First-principles data

formula	space group	case	method	result	measured
trigonal CaSn₂S₂	No. 164	-	hybrid DFT (HSE06)	theoretical E_gap 0.9 eV	-
monoclinic K₂AgAlSbAs	No. 12	-	DFT (r2SCAN)	K0 27 GPa	-
Ni2MnO4	Cmmm	-	r2SCAN+U	volume 10 Å³/atom	-
cubic Tl₂Pb₂O₃	No. 199	-	HSE06 with spin-orbit coupling	minimum direct gap minus fundamental gap from HSE06 with spin-orbit coupling 0.47 eV; decrease in the HSE06 bandgap on including SOC 0.04 eV	-
orthorhombic In₂W₃O₁₂	No. 60	(100) slab	DFT (r2SCAN)	E_surf 0.4 J m⁻²	-
tetragonal NiPtAl₂Si₂	No. 115	(101) slab, no spin	DFT (r2SCAN)	E_surf 1.5 J m⁻²	-
rhombohedral OsSi₇	No. 148	(022̄1) slab	DFT (r2SCAN)	E_surf 1.2 J m⁻²	-
rhombohedral KNb(BO₃)₂	No. 148	(0001) slab	DFT (r2SCAN)	E_surf 0.3 J m⁻²	-
tetragonal TiV₄C	No. 139	-	DFT (r2SCAN)	largest atomic magnetic moment 0.95 μ_B; saturation magnetic polarisation Js 0.00 T; absolute spin polarisation at the Fermi level 0.00 %; magnetic energy difference ΔE = E_other − EFM (lowest-energy other order) -49.3 meV per magnetic atom	-
tetragonal RuOs₂Al₂Ge₃	No. 118	-	DFT (r2SCAN)	K0 196 GPa	-
orthorhombic CaAg₂	No. 74	-	r2SCAN+rVV10	D_calc 6.27 g/cm^3; signed distance to the hull of all other phases (positive above) -22 meV per atom; cohesive energy per atom 3.10 eV per atom; total DOS at the Fermi energy 0.36 per eV per atom	-
tetragonal LaCd₉Zn₂	No. 141	-	DFT (r2SCAN)	K0 67 GPa	-
YZr2N3	P4/nmm	-	anisotropic Eliashberg theory in PBEsol	anisotropic Eliashberg Tc 8.3 K	-
orthorhombic RuB₂	-	-	DFT (r2SCAN)	heat of formation -0.3 eV per atom	-
monoclinic CuGe₂P₃	No. 9	temperature: 300	r2SCAN+rVV10	maximum directional lattice thermal conductivity at room temperature from the Boltzmann transport equation with r2SCAN 42.25 W m-1 K-1; Tr(κL)/3 of the isotopically pure material at room temperature (BTE, r2SCAN functional) 43.07 W m-1 K-1; four-phonon scattering fraction for heat-carrying modes at room temperature from the Boltzmann transport equation with r2SCAN 9.2 %; mean free path above which phonons carry half of the heat at room temperature (Boltzmann transport, r²SCAN) 311.6 nm; lattice thermal conductivity along the a axis at room temperature from the Boltzmann transport equation with r2SCAN 42.24 W m-1 K-1; κ_lat,b (300 K, BTE, r2SCAN) 37.95 W m-1 K-1	CuGe2P3 (phase not stated): thermal conductivity = 3.76 W/(m K) (300 K)
trigonal Ni₂Be₂Si	No. 156	-	DFT (r2SCAN)	theoretical E_gap 0.0 eV	-